Relaxed structures from a DFT study of C substituting for Si at the coincidence interface of B20 CoSi(001) with Ta-terminated WC-type TaN(0001)

They can include metastable forms and reference structures, such as a clean host or a free molecule. Learned potentials proposed many of the starting structures, and made any amorphous part.

A slab (CCo80N63Si79Ta84, net moment 0.7 μB), relaxed in r2SCAN with the first 74 atoms held:
307
Lattice="8.7644 0 0 -4.3822 17.5288 0 0 0 33.45" pbc="T T F"
N 7.292 2.448 13.733
N 1.429 2.474 13.706
N 4.379 2.505 13.719
N -0.018 4.941 13.67
N 2.913 4.954 13.697
N 5.825 4.983 13.695
N -1.473 7.415 13.727
N 1.437 7.44 13.696
N 0.001 9.927 13.716
N 5.828 0.007 13.765
N 4.38 7.473 13.751
N 2.921 9.933 13.775
N 5.842 9.959 13.778
N -1.463 12.439 13.833
N 1.44 12.474 13.785
N 0.008 15.025 13.794
N -1.473 17.503 13.765
N 4.363 17.49 13.776
N 4.381 12.469 13.867
N -2.93 14.991 13.857
N 2.909 14.967 13.851
Ta 2.89 1.722 15.095
Ta 7.297 4.138 15.067
Ta 2.886 6.648 15.109
Ta -1.422 9.074 15.103
Ta 0.023 1.628 15.238
Ta 1.437 4.118 15.25
Ta 4.364 4.226 15.189
Ta 0.008 6.552 15.202
Ta 2.894 11.606 15.223
Ta -1.439 14.159 15.224
Ta -0.01 16.723 15.237
Ta 2.881 16.682 15.194
Ta 5.803 1.726 15.277
Ta 5.821 6.644 15.283
Ta 1.441 9.048 15.258
Ta 4.381 9.159 15.267
Ta 0.008 11.543 15.253
Ta 1.414 14.095 15.29
Ta 5.857 11.592 15.386
Ta 4.412 14.145 15.418
Ta -2.922 16.674 15.365
Co 3.571 2.941 17.19
Co 7.95 3.071 17.195
Co 3.635 7.631 17.232
Co -0.873 7.708 17.216
Si 7.155 0.812 17.318
Si 2.756 5.24 17.264
Si 7.116 5.425 17.272
Si 2.671 0.666 17.35
Si 2.774 9.882 17.358
Si -1.777 9.964 17.398
Co 3.743 12.031 17.443
Co -0.918 12.128 17.419
Co -0.904 16.055 17.429
Co 3.705 16.214 17.409
Si 2.769 14.113 17.507
Si 1.381 12.011 17.594
Si -1.949 14.087 17.613
Si 1.373 16.198 17.593
Si 1.377 7.549 17.685
Si 1.378 2.992 17.815
Si 5.741 3.105 17.772
Co 0.522 5.383 17.993
Co 4.878 5.384 18.036
Si 5.742 7.591 17.963
Co 0.504 9.844 18.002
Co 4.888 0.867 18.053
Co 0.491 0.895 18.177
Co 0.541 14.1 18.211
Si -3.023 16.18 18.212
Co 4.858 9.792 18.264
Si 5.747 11.91 18.281
Co 4.791 14.097 18.467
Ta -0.011 1.605 6.521
Ta 2.911 1.606 6.519
Ta 5.832 1.606 6.52
Ta 1.45 4.12 6.5
Ta 4.372 4.12 6.501
Ta 7.293 4.12 6.5
Ta -0.01 6.638 6.503
Ta 2.912 6.639 6.505
Ta 5.832 6.639 6.506
Ta 1.452 9.15 6.526
Ta -1.471 9.15 6.527
Ta 4.373 9.15 6.531
Ta -0.01 16.633 6.549
Ta 5.833 11.65 6.559
Ta -0.009 11.65 6.553
Ta 2.914 11.65 6.557
Ta -1.471 14.141 6.567
Ta 1.452 14.141 6.565
Ta 4.373 14.141 6.571
Ta -2.932 16.632 6.553
Ta 2.912 16.632 6.551
N 1.449 2.449 7.983
N 4.372 2.449 7.983
N 7.293 2.448 7.983
N -0.011 4.961 7.968
N 2.911 4.962 7.969
N 5.832 4.963 7.97
N -1.471 7.473 7.981
N 1.451 7.473 7.98
N 4.373 7.474 7.984
N -0.009 9.979 8.008
N 2.914 9.98 8.012
N 5.833 9.98 8.014
N -1.471 12.477 8.037
N 1.453 12.477 8.035
N 4.374 12.478 8.041
N -2.932 14.971 8.042
N -0.01 14.971 8.037
N 2.914 14.971 8.04
N -1.472 17.47 8.013
N 1.451 17.47 8.013
N 4.372 17.469 8.015
Ta -0.011 1.618 9.41
Ta 2.91 1.619 9.406
Ta 5.832 1.619 9.409
Ta 1.45 4.126 9.386
Ta 4.371 4.127 9.386
Ta 7.293 4.126 9.384
Ta -0.01 6.635 9.389
Ta 2.912 6.636 9.391
Ta 5.832 6.636 9.394
Ta -1.47 9.142 9.415
Ta 1.452 9.142 9.416
Ta 4.373 9.143 9.423
Ta -0.009 11.644 9.446
Ta -2.932 16.642 9.449
Ta -0.01 16.644 9.441
Ta 2.912 16.643 9.445
Ta 2.914 11.645 9.453
Ta 5.834 11.645 9.458
Ta -1.471 14.144 9.464
Ta 1.452 14.144 9.46
Ta 4.374 14.143 9.473
N 7.291 2.449 10.849
N 1.445 2.458 10.848
N 4.374 2.459 10.848
N -0.008 4.959 10.83
N 2.909 4.96 10.833
N 5.829 4.967 10.833
N -1.474 7.462 10.847
N 1.449 7.468 10.844
N 4.375 7.471 10.854
N -0.005 9.97 10.874
N 2.915 9.971 10.885
N 5.831 9.977 10.888
N -1.473 12.474 10.918
N 1.453 12.477 10.909
N 4.378 12.478 10.93
N -2.933 14.976 10.931
N -0.009 14.978 10.913
N 2.916 14.972 10.923
N -1.475 17.475 10.885
N 1.45 17.483 10.885
N 4.374 17.475 10.892
Ta -0.015 1.62 12.31
Ta 2.909 1.627 12.287
Ta 5.83 1.63 12.315
Ta 1.448 4.129 12.283
Ta 4.371 4.137 12.278
Ta 7.288 4.126 12.259
Ta -0.012 6.624 12.279
Ta 2.912 6.63 12.274
Ta 5.829 6.634 12.3
Ta -1.472 9.127 12.297
Ta 1.456 9.131 12.315
Ta 4.377 9.137 12.333
Ta -0.007 11.636 12.345
Ta 2.91 16.648 12.345
Ta -0.01 16.66 12.341
Ta 2.917 11.637 12.357
Ta 5.835 11.64 12.387
Ta -1.467 14.144 12.375
Ta 1.453 14.145 12.37
Ta 4.375 14.142 12.411
Ta -2.934 16.648 12.371
Co 2.656 4.353 19.344
Co 7.027 4.38 19.319
Si 3.551 2.195 19.436
Si 7.909 2.226 19.43
Si 3.536 6.642 19.413
Si -0.824 6.66 19.397
Co -1.704 8.828 19.431
Co 2.615 8.783 19.384
Co 2.62 17.487 19.429
Si -0.797 11.049 19.539
Co -1.686 17.501 19.518
Si 3.517 11.031 19.582
Co 2.608 13.116 19.562
Si -0.811 15.351 19.626
Si 3.489 15.406 19.645
Co -1.705 13.162 19.664
Si 0.517 4.42 20.166
Si 4.9 4.428 20.189
Si 0.513 8.825 20.217
Si 0.511 0.043 20.338
Si 4.906 0.024 20.293
Co 1.409 2.172 20.321
Co 5.782 2.165 20.292
Co 1.403 6.563 20.279
Co 5.793 6.574 20.278
Si 4.91 8.814 20.31
Co 1.4 10.927 20.439
Si 0.522 13.182 20.383
Co 5.797 10.95 20.456
Si 4.899 13.185 20.497
Co -2.973 15.337 20.512
Co 1.393 15.307 20.483
Co 3.597 3.114 21.57
Co 7.958 3.12 21.554
Si 2.716 5.244 21.605
Si 7.089 5.251 21.599
Co -0.783 7.487 21.573
Co 3.59 7.479 21.585
Si 2.712 0.88 21.708
Si 7.075 0.876 21.683
Si -1.646 9.621 21.708
Si 2.716 9.602 21.713
Co -0.768 11.857 21.734
Co 3.563 11.854 21.732
Co -0.778 16.269 21.732
Co 3.57 16.284 21.724
Si -1.658 14.02 21.827
Si 2.705 14.011 21.806
Si 1.339 3.065 22.44
Si 5.713 3.067 22.443
Si 1.351 7.432 22.446
Co 0.465 5.301 22.458
Co 4.851 5.3 22.495
Si 5.736 7.425 22.463
Co 0.466 0.93 22.568
Co 4.851 0.93 22.57
Co 0.475 9.663 22.578
Co 4.856 9.661 22.585
Si 1.347 11.803 22.59
Si 5.733 11.805 22.596
Si -3.052 16.224 22.588
Si 1.335 16.216 22.58
Co 0.481 14.058 22.675
Co 4.844 14.057 22.67
Si 7.88 2.241 23.823
Co 2.657 4.376 23.766
Co 7.026 4.38 23.76
Co -1.717 8.723 23.828
Co 2.654 8.723 23.84
Co 2.654 0.012 23.881
Co 7.027 0.004 23.872
Si 3.533 2.258 23.894
Si -0.833 6.598 23.854
Si 3.555 6.6 23.87
Co -1.724 13.124 23.933
Co 2.645 13.127 23.931
Si -0.827 10.968 23.967
Si 3.548 10.964 23.974
Si -0.847 15.382 23.978
Si 3.543 15.391 23.989
Si 0.519 4.423 24.587
Si 0.516 0.093 24.747
Co 5.773 2.224 24.699
Si 4.899 4.422 24.684
Co 1.404 6.552 24.682
Co 5.805 6.567 24.704
Si 0.54 8.778 24.725
Si 4.93 8.797 24.723
Si 4.898 0.079 24.755
Co 1.38 2.276 24.759
Co 1.411 10.943 24.795
Co 5.805 10.939 24.782
Si 0.528 13.184 24.81
Si 4.912 13.189 24.8
Co -2.978 15.372 24.802
Co 1.412 15.351 24.805
Co 7.882 3.139 25.922
Co 3.483 3.164 26.018
Co -0.798 7.451 25.999
Co 3.579 7.504 25.989
Co -0.824 11.864 26.075
Co 3.557 11.878 26.072
Co -0.829 16.29 26.059
Co 3.556 16.329 26.068
Si 7.071 5.264 26.248
Si 2.727 5.354 26.199
Si 2.684 0.879 26.263
Si 7.033 0.925 26.281
Si -1.682 9.606 26.291
Si 2.694 9.627 26.303
Si -1.694 14.037 26.32
Si 2.682 14.046 26.348
C 0.867 3.077 26.504
Co 0.493 1.193 26.772
Co 0.572 5.015 26.75
Co 4.889 5.337 26.822
Co 4.858 0.974 26.877
Si 5.656 3.136 26.878
Si 1.33 7.413 26.874
Si 5.722 7.488 26.89
Co 0.505 9.656 26.873
Co 4.894 9.69 26.878
Si 5.695 11.883 26.947
Co 0.492 14.098 26.921
Co 4.879 14.128 26.91
Si -3.078 16.348 26.93
Si 1.324 11.871 26.951
Si 1.311 16.291 26.951

A slab (CCo80N63Si79Ta84, net moment 2 μB), relaxed in r2SCAN with the first 74 atoms held:
307
Lattice="8.7644 0 0 -4.3822 17.5288 0 0 0 33.45" pbc="T T F"
N 7.292 2.448 13.733
N 1.429 2.474 13.706
N 4.379 2.505 13.719
N -0.018 4.941 13.67
N 2.913 4.954 13.697
N 5.825 4.983 13.695
N -1.473 7.415 13.727
N 1.437 7.44 13.696
N 0.001 9.927 13.716
N 5.828 0.007 13.765
N 4.38 7.473 13.751
N 2.921 9.933 13.775
N 5.842 9.959 13.778
N -1.463 12.439 13.833
N 1.44 12.474 13.785
N 0.008 15.025 13.794
N -1.473 17.503 13.765
N 4.363 17.49 13.776
N 4.381 12.469 13.867
N -2.93 14.991 13.857
N 2.909 14.967 13.851
Ta 2.89 1.722 15.095
Ta 7.297 4.138 15.067
Ta 2.886 6.648 15.109
Ta -1.422 9.074 15.103
Ta 0.023 1.628 15.238
Ta 1.437 4.118 15.25
Ta 4.364 4.226 15.189
Ta 0.008 6.552 15.202
Ta 2.894 11.606 15.223
Ta -1.439 14.159 15.224
Ta -0.01 16.723 15.237
Ta 2.881 16.682 15.194
Ta 5.803 1.726 15.277
Ta 5.821 6.644 15.283
Ta 1.441 9.048 15.258
Ta 4.381 9.159 15.267
Ta 0.008 11.543 15.253
Ta 1.414 14.095 15.29
Ta 5.857 11.592 15.386
Ta 4.412 14.145 15.418
Ta -2.922 16.674 15.365
Co 3.571 2.941 17.19
Co 7.95 3.071 17.195
Co 3.635 7.631 17.232
Co -0.873 7.708 17.216
Si 7.155 0.812 17.318
Si 2.756 5.24 17.264
Si 7.116 5.425 17.272
Si 2.671 0.666 17.35
Si 2.774 9.882 17.358
Si -1.777 9.964 17.398
Co 3.743 12.031 17.443
Co -0.918 12.128 17.419
Co -0.904 16.055 17.429
Co 3.705 16.214 17.409
Si 2.769 14.113 17.507
Si 1.381 12.011 17.594
Si -1.949 14.087 17.613
Si 1.373 16.198 17.593
Si 1.377 7.549 17.685
Si 1.378 2.992 17.815
Si 5.741 3.105 17.772
Co 0.522 5.383 17.993
Co 4.878 5.384 18.036
Si 5.742 7.591 17.963
Co 0.504 9.844 18.002
Co 4.888 0.867 18.053
Co 0.491 0.895 18.177
Co 0.541 14.1 18.211
Si -3.023 16.18 18.212
Co 4.858 9.792 18.264
Si 5.747 11.91 18.281
Co 4.791 14.097 18.467
Ta -0.011 1.605 6.521
Ta 2.911 1.606 6.519
Ta 5.832 1.606 6.52
Ta 1.45 4.12 6.5
Ta 4.372 4.12 6.501
Ta 7.293 4.12 6.5
Ta -0.01 6.638 6.503
Ta 2.912 6.638 6.505
Ta 5.832 6.639 6.506
Ta 1.452 9.15 6.526
Ta -1.471 9.15 6.527
Ta 4.373 9.15 6.531
Ta -0.01 16.633 6.549
Ta 5.833 11.65 6.559
Ta -0.009 11.65 6.553
Ta 2.914 11.65 6.557
Ta -1.471 14.141 6.567
Ta 1.452 14.141 6.565
Ta 4.373 14.141 6.571
Ta -2.932 16.632 6.553
Ta 2.912 16.632 6.551
N 1.449 2.449 7.983
N 4.372 2.449 7.983
N 7.293 2.448 7.983
N -0.011 4.961 7.968
N 2.911 4.962 7.969
N 5.832 4.963 7.97
N -1.471 7.473 7.981
N 1.451 7.473 7.98
N 4.373 7.474 7.984
N -0.009 9.979 8.008
N 2.914 9.98 8.012
N 5.833 9.98 8.014
N -1.471 12.477 8.037
N 1.453 12.477 8.035
N 4.374 12.478 8.041
N -2.932 14.971 8.042
N -0.01 14.971 8.037
N 2.914 14.971 8.04
N -1.472 17.47 8.013
N 1.451 17.47 8.013
N 4.372 17.469 8.015
Ta -0.011 1.618 9.41
Ta 2.91 1.619 9.406
Ta 5.832 1.619 9.409
Ta 1.45 4.126 9.386
Ta 4.371 4.127 9.386
Ta 7.293 4.126 9.384
Ta -0.01 6.635 9.389
Ta 2.912 6.636 9.391
Ta 5.832 6.636 9.394
Ta -1.47 9.142 9.415
Ta 1.452 9.142 9.416
Ta 4.373 9.143 9.423
Ta -0.009 11.644 9.446
Ta -2.932 16.642 9.449
Ta -0.01 16.644 9.441
Ta 2.912 16.643 9.445
Ta 2.914 11.645 9.453
Ta 5.834 11.645 9.458
Ta -1.471 14.144 9.464
Ta 1.452 14.144 9.46
Ta 4.374 14.143 9.473
N 7.291 2.449 10.849
N 1.445 2.458 10.848
N 4.374 2.459 10.848
N -0.008 4.959 10.83
N 2.909 4.96 10.833
N 5.829 4.967 10.833
N -1.474 7.462 10.847
N 1.449 7.468 10.844
N 4.375 7.471 10.854
N -0.005 9.97 10.874
N 2.915 9.971 10.885
N 5.831 9.977 10.888
N -1.473 12.474 10.918
N 1.454 12.477 10.909
N 4.378 12.478 10.93
N -2.933 14.976 10.931
N -0.009 14.978 10.913
N 2.916 14.972 10.923
N -1.475 17.475 10.885
N 1.45 17.483 10.885
N 4.374 17.475 10.892
Ta -0.015 1.62 12.31
Ta 2.909 1.627 12.287
Ta 5.83 1.63 12.315
Ta 1.448 4.129 12.283
Ta 4.371 4.137 12.278
Ta 7.288 4.126 12.259
Ta -0.012 6.624 12.279
Ta 2.912 6.63 12.274
Ta 5.829 6.634 12.3
Ta -1.472 9.128 12.297
Ta 1.456 9.131 12.315
Ta 4.377 9.137 12.333
Ta -0.007 11.636 12.345
Ta 2.91 16.648 12.345
Ta -0.01 16.66 12.341
Ta 2.917 11.637 12.357
Ta 5.835 11.64 12.387
Ta -1.467 14.144 12.375
Ta 1.453 14.145 12.37
Ta 4.375 14.142 12.411
Ta -2.934 16.648 12.371
Co 2.654 4.367 19.347
Co 7.027 4.385 19.319
Si 3.552 2.203 19.43
Si 7.914 2.231 19.425
Si 3.537 6.647 19.42
Si -0.83 6.662 19.399
Co -1.705 8.83 19.441
Co 2.61 8.778 19.39
Co 2.622 17.485 19.422
Si -0.796 11.049 19.548
Co -1.682 17.503 19.509
Si 3.513 11.023 19.59
Co 2.607 13.111 19.564
Si -0.814 15.346 19.617
Si 3.489 15.402 19.64
Co -1.706 13.158 19.662
Si 0.514 4.423 20.169
Si 4.903 4.437 20.191
Si 0.511 8.835 20.224
Si 0.514 0.044 20.327
Si 4.911 0.028 20.275
Co 1.41 2.184 20.308
Co 5.787 2.172 20.28
Co 1.392 6.557 20.303
Co 5.795 6.581 20.288
Si 4.905 8.817 20.319
Si 0.52 13.168 20.387
Co 1.402 10.925 20.456
Co 5.794 10.949 20.468
Si 4.899 13.177 20.498
Co -2.973 15.334 20.501
Co 1.391 15.3 20.475
Co 7.96 3.128 21.549
Co 3.601 3.125 21.563
Si 2.717 5.25 21.62
Si 7.092 5.254 21.609
Co -0.763 7.489 21.581
Co 3.576 7.482 21.6
Si 2.715 0.887 21.679
Si 7.083 0.881 21.667
Si -1.638 9.632 21.723
Si 2.708 9.603 21.741
Co 3.56 11.851 21.742
Co -0.764 16.278 21.71
Co 3.57 16.279 21.708
Co -0.764 11.852 21.758
Si -1.659 14.019 21.812
Si 2.701 14.001 21.81
Si 1.338 3.067 22.428
Si 5.725 3.069 22.43
Co 0.465 0.928 22.538
Co 4.855 0.933 22.538
Co 0.466 5.311 22.491
Co 4.852 5.303 22.502
Si 1.355 7.442 22.485
Si 5.726 7.43 22.474
Co 0.474 9.659 22.613
Co 4.842 9.658 22.591
Si 1.342 11.793 22.632
Si 5.735 11.796 22.615
Co 0.477 14.071 22.635
Si -3.055 16.218 22.567
Si 1.343 16.228 22.561
Co 4.846 14.056 22.664
Co 2.657 0.011 23.827
Co 7.044 0.02 23.842
Si 3.539 2.248 23.85
Si 7.918 2.242 23.848
Co 2.643 4.368 23.77
Co 7.031 4.366 23.766
Co -1.697 8.709 23.801
Si -0.844 6.586 23.886
Si 3.547 6.603 23.893
Co 2.668 8.74 23.901
Co 2.656 13.122 23.944
Co -1.728 13.155 23.903
Si 3.555 10.985 23.997
Si -0.84 15.402 23.961
Si 3.544 15.39 23.964
Si -0.824 10.976 24.055
Si 0.527 0.072 24.716
Si 4.909 0.086 24.712
Co 1.408 2.203 24.68
Co 5.788 2.209 24.679
Si 0.516 4.402 24.651
Si 4.906 4.411 24.657
Co 1.398 6.543 24.714
Co 5.78 6.548 24.72
Si 4.974 8.777 24.732
Si 0.528 8.757 24.767
Co 5.791 10.98 24.795
Si 4.907 13.195 24.799
Si 0.54 13.278 24.76
Co -2.974 15.378 24.776
Co 1.42 15.412 24.765
Co 1.39 10.909 24.924
Co 3.542 3.123 25.95
Co 7.921 3.111 25.949
Co 3.563 16.33 26.031
Co -0.832 16.352 26.029
Co -0.821 7.425 26.084
Co 3.532 7.509 26.07
Co -0.767 12.134 26.097
Si 7.013 5.192 26.25
Si 2.909 9.67 26.191
Co -0.868 9.86 26.249
Co 3.594 11.859 26.157
Si 2.666 0.936 26.271
Si 7.054 0.926 26.259
Si 2.629 5.201 26.26
Si 2.715 14.12 26.305
Si -1.693 14.189 26.397
Co 0.484 0.971 26.846
Co 4.864 0.989 26.837
Co 0.439 5.225 26.801
Co 4.81 5.213 26.83
Si 1.302 3.095 26.854
Si 5.696 3.097 26.855
Si 1.334 7.281 26.933
Co 5.243 9.65 26.879
Si -2.952 11.988 26.896
Si 1.362 12.104 26.891
Co 4.877 14.143 26.909
Co 0.53 14.243 26.869
Si -3.07 16.319 26.929
Si 1.331 16.366 26.911
Si 5.599 7.234 27
C -1.944 8.633 26.95

A slab (Co80N63Si80Ta84, net moment 1.9 μB), relaxed in r2SCAN with the first 74 atoms held:
307
Lattice="8.7644 0 0 -4.3822 17.5288 0 0 0 33.45" pbc="T T F"
N 7.292 2.448 13.733
N 1.429 2.474 13.706
N 4.379 2.505 13.719
N -0.018 4.941 13.67
N 2.913 4.954 13.697
N 5.825 4.983 13.695
N -1.473 7.415 13.727
N 1.437 7.44 13.696
N 0.001 9.927 13.716
N 5.828 0.007 13.765
N 4.38 7.473 13.751
N 2.921 9.933 13.775
N 5.842 9.959 13.778
N -1.463 12.439 13.833
N 1.44 12.474 13.785
N 0.008 15.025 13.794
N -1.473 17.503 13.765
N 4.363 17.49 13.776
N 4.381 12.469 13.867
N -2.93 14.991 13.857
N 2.909 14.967 13.851
Ta 2.89 1.722 15.095
Ta 7.297 4.138 15.067
Ta 2.886 6.648 15.109
Ta -1.422 9.074 15.103
Ta 0.023 1.628 15.238
Ta 1.437 4.118 15.25
Ta 4.364 4.226 15.189
Ta 0.008 6.552 15.202
Ta 2.894 11.606 15.223
Ta -1.439 14.159 15.224
Ta -0.01 16.723 15.237
Ta 2.881 16.682 15.194
Ta 5.803 1.726 15.277
Ta 5.821 6.644 15.283
Ta 1.441 9.048 15.258
Ta 4.381 9.159 15.267
Ta 0.008 11.543 15.253
Ta 1.414 14.095 15.29
Ta 5.857 11.592 15.386
Ta 4.412 14.145 15.418
Ta -2.922 16.674 15.365
Co 3.571 2.941 17.19
Co 7.95 3.071 17.195
Co 3.635 7.631 17.232
Co -0.873 7.708 17.216
Si 7.155 0.812 17.318
Si 2.756 5.24 17.264
Si 7.116 5.425 17.272
Si 2.671 0.666 17.35
Si 2.774 9.882 17.358
Si -1.777 9.964 17.398
Co 3.743 12.031 17.443
Co -0.918 12.128 17.419
Co -0.904 16.055 17.429
Co 3.705 16.214 17.409
Si 2.769 14.113 17.507
Si 1.381 12.011 17.594
Si -1.949 14.087 17.613
Si 1.373 16.198 17.593
Si 1.377 7.549 17.685
Si 1.378 2.992 17.815
Si 5.741 3.105 17.772
Co 0.522 5.383 17.993
Co 4.878 5.384 18.036
Si 5.742 7.591 17.963
Co 0.504 9.844 18.002
Co 4.888 0.867 18.053
Co 0.491 0.895 18.177
Co 0.541 14.1 18.211
Si -3.023 16.18 18.212
Co 4.858 9.792 18.264
Si 5.747 11.91 18.281
Co 4.791 14.097 18.467
Ta -0.011 1.605 6.521
Ta 2.911 1.606 6.519
Ta 5.832 1.606 6.52
Ta 1.45 4.12 6.5
Ta 4.372 4.12 6.501
Ta 7.293 4.12 6.5
Ta -0.01 6.638 6.503
Ta 2.912 6.638 6.505
Ta 5.832 6.639 6.506
Ta 1.452 9.15 6.526
Ta -1.471 9.15 6.527
Ta 4.373 9.15 6.531
Ta -0.01 16.633 6.549
Ta -0.009 11.65 6.553
Ta 2.914 11.65 6.557
Ta 5.833 11.65 6.559
Ta -1.471 14.141 6.567
Ta 1.452 14.141 6.565
Ta 4.373 14.141 6.571
Ta -2.932 16.632 6.553
Ta 2.912 16.632 6.551
N 1.449 2.449 7.983
N 4.372 2.449 7.983
N 7.293 2.448 7.983
N -0.011 4.961 7.968
N 2.911 4.962 7.969
N 5.832 4.963 7.97
N -1.471 7.473 7.981
N 1.451 7.473 7.98
N 4.373 7.474 7.984
N -0.009 9.979 8.008
N 2.914 9.98 8.012
N 5.833 9.98 8.014
N -1.471 12.477 8.037
N 1.453 12.477 8.035
N 4.374 12.478 8.041
N -2.932 14.971 8.042
N -0.01 14.971 8.037
N 2.914 14.971 8.04
N -1.472 17.47 8.013
N 1.451 17.47 8.013
N 4.372 17.469 8.015
Ta -0.011 1.618 9.41
Ta 2.91 1.619 9.406
Ta 5.832 1.619 9.409
Ta 1.45 4.126 9.386
Ta 4.371 4.127 9.386
Ta 7.293 4.126 9.384
Ta -0.01 6.635 9.389
Ta 2.912 6.636 9.391
Ta 5.832 6.636 9.394
Ta -1.47 9.142 9.415
Ta 1.452 9.142 9.416
Ta 4.373 9.143 9.423
Ta -0.009 11.644 9.446
Ta -2.932 16.642 9.449
Ta -0.01 16.644 9.441
Ta 2.912 16.643 9.445
Ta 2.914 11.645 9.453
Ta 5.834 11.645 9.458
Ta -1.471 14.144 9.464
Ta 1.452 14.144 9.46
Ta 4.374 14.143 9.473
N 7.291 2.449 10.849
N 1.445 2.458 10.848
N 4.374 2.459 10.848
N -0.008 4.959 10.83
N 2.909 4.96 10.833
N 5.829 4.967 10.833
N -1.474 7.462 10.847
N 1.449 7.468 10.844
N 4.375 7.471 10.854
N -0.005 9.97 10.874
N 2.915 9.971 10.885
N 5.831 9.977 10.888
N -1.473 12.474 10.918
N 1.453 12.477 10.909
N 4.378 12.478 10.93
N -2.933 14.976 10.931
N -0.009 14.978 10.913
N 2.916 14.972 10.923
N -1.475 17.476 10.885
N 1.45 17.483 10.885
N 4.374 17.475 10.892
Ta -0.015 1.62 12.31
Ta 2.909 1.627 12.287
Ta 5.83 1.63 12.315
Ta 1.448 4.129 12.283
Ta 4.371 4.137 12.278
Ta 7.288 4.126 12.259
Ta -0.012 6.624 12.279
Ta 2.912 6.63 12.274
Ta 5.829 6.634 12.3
Ta -1.472 9.128 12.297
Ta 1.456 9.131 12.315
Ta 4.377 9.137 12.333
Ta -0.007 11.636 12.345
Ta 2.91 16.648 12.345
Ta -0.01 16.66 12.341
Ta 2.917 11.637 12.357
Ta 5.835 11.64 12.387
Ta -1.467 14.144 12.375
Ta 1.453 14.145 12.37
Ta 4.375 14.142 12.411
Ta -2.934 16.648 12.371
Co 2.654 4.357 19.347
Co 7.029 4.38 19.321
Si 3.553 2.199 19.438
Si 7.913 2.226 19.433
Si 3.535 6.64 19.415
Si -0.826 6.657 19.399
Co -1.704 8.826 19.434
Co 2.613 8.78 19.386
Co 2.622 17.487 19.428
Si -0.799 11.048 19.537
Co -1.682 17.502 19.518
Si 3.517 11.03 19.578
Co 2.607 13.118 19.561
Si -0.815 15.35 19.621
Si 3.492 15.407 19.644
Co -1.706 13.163 19.662
Si 0.515 4.417 20.173
Si 4.903 4.428 20.192
Si 0.512 8.825 20.214
Si 0.513 0.046 20.337
Si 4.91 0.029 20.288
Co 1.411 2.177 20.325
Co 5.786 2.165 20.296
Co 1.397 6.552 20.294
Co 5.795 6.572 20.284
Si 4.908 8.811 20.308
Co 1.401 10.927 20.436
Si 0.52 13.182 20.382
Co 5.793 10.947 20.456
Si 4.901 13.186 20.493
Co -2.973 15.338 20.512
Co 1.39 15.308 20.482
Co 3.606 3.117 21.579
Co 7.964 3.119 21.564
Si 2.716 5.24 21.618
Si 7.094 5.247 21.612
Co -0.77 7.486 21.58
Co 3.588 7.477 21.589
Si 2.716 0.883 21.702
Si 7.081 0.88 21.691
Si -1.644 9.621 21.705
Si 2.715 9.601 21.708
Co -0.765 11.849 21.731
Co 3.569 11.856 21.725
Co -0.76 16.273 21.728
Co 3.571 16.282 21.722
Si -1.659 14.017 21.821
Si 2.705 14.01 21.804
Si 1.338 3.065 22.448
Si 5.727 3.063 22.452
Co 0.467 5.3 22.491
Co 4.853 5.296 22.501
Si 1.353 7.425 22.462
Si 5.732 7.421 22.463
Co 0.465 0.925 22.566
Co 4.853 0.924 22.574
Co 0.478 9.668 22.586
Co 4.854 9.664 22.587
Si 1.351 11.811 22.584
Si 5.739 11.804 22.591
Si -3.055 16.216 22.586
Si 1.345 16.218 22.587
Co 0.48 14.068 22.653
Co 4.846 14.051 22.666
Co 2.652 4.369 23.778
Co 7.039 4.374 23.778
Co -1.728 8.726 23.819
Co 2.646 8.73 23.835
Co 7.041 0.009 23.874
Si 3.545 2.25 23.883
Si 7.926 2.249 23.881
Si -0.83 6.599 23.875
Si 3.549 6.6 23.875
Co -1.721 13.127 23.927
Co 2.653 13.129 23.928
Co -1.722 17.526 23.86
Si -0.832 10.973 23.962
Si 3.545 10.97 23.962
Si -0.834 15.38 23.986
Si 3.54 15.384 23.983
Si 0.524 0.068 24.749
Co 1.413 2.215 24.707
Co 5.795 2.216 24.71
Si 0.53 4.434 24.676
Si 4.916 4.434 24.678
Co 1.413 6.572 24.7
Co 5.795 6.575 24.7
Si 0.534 8.794 24.731
Si 4.918 8.794 24.73
Si 4.911 0.066 24.752
Co 1.417 10.938 24.777
Co 5.8 10.936 24.776
Si 0.532 13.189 24.796
Si 4.915 13.185 24.797
Co -2.973 15.363 24.797
Co 1.412 15.359 24.802
Co 3.552 3.152 25.977
Co 7.933 3.152 25.978
Co -0.83 7.502 25.99
Co 3.554 7.502 25.991
Co -0.827 11.877 26.066
Co 3.555 11.876 26.064
Co -0.832 16.304 26.062
Co 3.55 16.303 26.065
Si 7.057 5.281 26.25
Si 2.676 0.931 26.289
Si 7.059 0.93 26.286
Si 2.675 5.282 26.252
Si -1.705 9.635 26.318
Si 2.678 9.633 26.314
Si -1.695 14.045 26.325
Si 2.687 14.046 26.33
Co 0.487 5.335 26.817
Co 4.87 5.335 26.818
Co 0.489 0.988 26.858
Co 4.871 0.988 26.859
Si 1.312 3.148 26.868
Si 5.694 3.148 26.871
Si 1.314 7.485 26.887
Si 5.697 7.487 26.888
Co 0.488 9.692 26.88
Co 4.87 9.692 26.882
Si 1.317 11.877 26.947
Si 5.701 11.876 26.946
Co 0.498 14.106 26.915
Co 4.882 14.105 26.913
Si -3.072 16.305 26.94
Si 1.309 16.303 26.944
